{"formula": "gallium nitride", "case": "Ru dopant on a Ga site, charge -1, spin 2, about Cs symmetry, nucleus: N with 3 Ga at 1.90 Å and 1 Ru at 2.13 Å, 2.13 Å from the atom with the most spin", "xc": "r2SCAN on HSE06 geometries", "remark": "the ground state is unsure; in a test radical the isotropic part was over 25% off the all-electron value", "a_iso(¹⁴N) [MHz]": 5.74, "dipolar hyperfine coupling T of ¹⁴N (A∥ = A_iso + 2T) [MHz]": 0.75}
{"formula": "c-boron nitride", "case": "N-on-B antisite, charge +1, spin 1/2, about C3v symmetry, nucleus: N with 3 B at 1.51 Å, with the most spin", "xc": "r2SCAN on HSE06 geometries", "remark": "in a test radical the isotropic part was over 25% off the all-electron value", "a_iso(¹⁴N) [MHz]": 85.4, "dipolar hyperfine coupling T of ¹⁴N (A∥ = A_iso + 2T) [MHz]": 31.8}